When AlH3I* -> AlH2I* + H* on γ-TiAl(110) with Al termination is calculated with rev-vdW-DF2 (remark: this method missed its lab check; a bond is so stretched that an adsorbate may be little more than its pieces), the activation barrier relative to the adsorbed reactant is 0.13 eV. When Os on Ga's site in InGaZnO4 (P2/m) (with its cations ordered, in its lowest form at each charge) is calculated with DFT-r2SCAN (remark: the supercell may bias an open shell's anisotropy; not checked against measurements), the lowest principal value of the defect elastic dipole, q = +2, Fermi energy at the valence-band maximum (expansion positive) is 7.3 eV, the middle principal elastic dipole moment at charge +2, Fermi level at VBM (sign convention: positive expands the crystal) is 8.9 eV and the largest principal elastic dipole component, q = +2, Fermi level referenced to and set at the VBM (positive sign for lattice dilation) is 15.8 eV. We ran HSE06+D3(BJ)//r²SCAN+rVV10 on a 4-atom Ta cluster on α-cristobalite SiO2(101) with 4.9 F per nm² (lowest form found, unreacted with the surface) (remark: the same calculation in r2SCAN+rVV10 missed its lab check; rests on an intact structure that is metastable against reacting with the surface) and found that its per-atom dissociation energy of the supported cluster into isolated adatoms is 3.89 eV, its average energy per atom needed to remove all atoms of the cluster from the surface to vacuum as free atoms is 4.27 eV and its energy cost of dividing into two surface-bound clusters with 2 and 2 atoms is 6.10 eV. We ran rev-vdW-DF2//r²SCAN+rVV10 on OH adsorbed on hydroxylated wurtzite ZnO(10-10), with 3.0 terminal OH, 3.0 bridging OH and 3.0 H2O per nm² (coverage 0.75 per nm², intact) (remark: not checked against measurements; the gap nearly closes, so it's sensitive to the cell and method; at best metastable, as a reacted form is lower in r2SCAN+rVV10) and found that its electronic adsorption energy ΔE_ads, exothermic negative is -1.06 eV.